{"formula": "a-SiO2 slab with 4.1 surface OH per nm²", "case": "reaction [C4H9O3P]H* + Ru(EtCp)(dmpd) → [C4H9O3P]Ru(EtCp)* + Hdmpd (Ru(EtCp)(dmpd) = (2,4-dimethylpentadienyl)(ethylcyclopentadienyl)ruthenium) at a full inhibitor layer of butylphosphonic acid (bound by BuPO3H2 + OH* → PC4H10O3* + H2O; 3.4 per nm²), less one molecule per cell,, A = 1.45 nm² per cell", "xc": "optB88-vdW//r2SCAN+rVV10", "remark": "not checked against measurements; from a constrained structure, not a true saddle; one patch of a glass that a learned potential made; the slab has a lower form", "ΔETS (vs. separated reactants) [eV]": -0.46, "barrier height measured from the adsorbed state [eV]": 0.86}
{"formula": "low-density amorphous structure of InGaZnO4 at 5.53 grams per cubic centimetre", "case": "Zn atom (bonded to 4 O; 3.97 Å from the defect) at an O vacancy (charge 0; the missing O was bonded to 2 In and 1 Ga; nearest metals Ga at 1.8 Å, In at 1.8 Å, In at 2.7 Å, Ga at 2.9 Å and Zn at 3.3 Å)", "xc": "DFT (r2SCAN)", "remark": "such values missed their lab check; a learned potential made the glass", "zinc-67 quadrupolar coupling C_Q [MHz]": -27.5, "quadrupolar asymmetry parameter ηQ": 0.38}
{"formula": "reaction H2* → 2 H* on Ru(0001) precovered with 1.3 dmbd per nm²", "case": "1.59 nm² cell, dmbd: 2,3-dimethylbutadiene", "xc": "r2SCAN+rVV10//rev-vdW-DF2", "remark": "the same calculation in rev-vdW-DF2 missed its lab check on clean surfaces' barriers; the clean surface's cell may differ in width", "change in apparent activation energy relative to the clean surface, both measured from the gas phase [eV]": 0.06}